Calculated properties

## Sn2CGe (space group #160), (10-10) plane strained biaxially by -0.5%
DFT (LDA) results
volume: 21.7 Å³ per atom